GGA-PBEsol run on SrPdCd4 (P-6m2) finished: in-plane ρλ product = 14.26 10⁻¹⁶ Ω m², product of resistivity and electron mean free path along the c direction = 9.204 10⁻¹⁶ Ω m², Poisson's ratio νH in the Hill approximation = 0.334, polycrystalline longitudinal sound velocity = 3.483 km/s, polycrystalline shear wave velocity = 1.739 km/s, θD from elastic constants = 205.2 K
PBEsol+D3(BJ) run on BaN6 (Fddd), on the lattice of CaN6 finished: computed energy gap = 3.69 eV